## fergusonite lutetium orthoniobate (space group No. 15), Nb-site Ru, 25% Ru doping
r2SCAN+rVV10 results
net μ$_{spin}$ per cell: 1 μB
largest atomic spin magnetic moment: 0.535 μB

## cadmium diphosphide (space group No. 33), P-site Fe (site 1 of 2), sublattice concentration 1/16
PBEsol results
net μ$_{spin}$ per cell: 3 μB
largest atomic spin magnetic moment: 2.437 μB

## ReCl$_2$Br$_2$ (space group No. 71), neutral native Br interstitial, simulation box of 30 atoms
MGGAC results
net μ$_{spin}$ per cell: 1 μB
largest atomic spin magnetic moment: 1.539 μB

## Ge$_7$Si$_3$ (space group No. 119), neutral missing Si atom (site 1 of 2), simulation box of 50 atoms
LDA results
remark: doubtful
net μ$_{spin}$ per cell: 0.230 μB
largest atomic spin magnetic moment: 0.032 μB

## Ba$_2$Ta$_2$O$_7$ (space group No. 63), neutral missing Ba atom (6-fold site), simulation box of 44 atoms
r²SCAN results
net μ$_{spin}$ per cell: 2 μB
largest atomic spin magnetic moment: 0.271 μB

## dimagnesium silicate (space group No. 164), Si-site Ga, sublattice concentration 1/6
PBEsol results
net μ$_{spin}$ per cell: 0.986 μB
largest atomic spin magnetic moment: 0.147 μB

## In$_5$Ga$_3$P$_4$As$_4$ (space group No. 8), Ga-site Ru (site 2 of 3), sublattice concentration 1/6
WC results
remark: doubtful: the moment doesn't fit the electron count, so bands are partly filled on this k-mesh
net μ$_{spin}$ per cell: 0.553 μB
largest atomic spin magnetic moment: 0.250 μB

## Al$_5$PAsSb$_3$ (space group No. 160), Al-site Si (next to 3 P and 1 Sb), sublattice concentration 1/20
r2SCAN+rVV10 results
remark: doubtful: the moment doesn't fit the electron count, so bands are partly filled on this k-mesh
net μ$_{spin}$ per cell: 0.556 μB
largest atomic spin magnetic moment: 0.120 μB

## Ruddlesden-Popper Sr2TiO4 (space group I4/mmm), Co substituting for Ti, 1 in 5
r²SCAN results
net μ$_{spin}$ per cell: 0.999 μB
largest atomic spin magnetic moment: 0.734 μB

## monoclinic Ba$_2$BiTaO$_6$, Bi-site Ni, sublattice concentration 1/4
optPBE-vdW results
remark: doubtful: the moment doesn't fit the electron count, so bands are partly filled on this k-mesh
net μ$_{spin}$ per cell: 1.889 μB
largest atomic spin magnetic moment: 1.564 μB

## TiTa$_3$O$_6$ (space group No. 148), neutral interstitial H atom, simulation box of 40 atoms
PBEsol results
net μ$_{spin}$ per cell: 1 μB
largest atomic spin magnetic moment: 0.159 μB

## Ba$_3$Er$_2$O$_5$Cl$_2$ (space group No. 139), neutral missing O atom (6-fold site), simulation box of 24 atoms
MGGAC results
net μ$_{spin}$ per cell: 12 μB
largest atomic spin magnetic moment: 2.972 μB